First-principles data

In12C2PN3 (space group P1, no. 1) by r²SCAN → mean separation ⟨d⟩ between phosphorus and its 6 closest neighbors 2.631 Å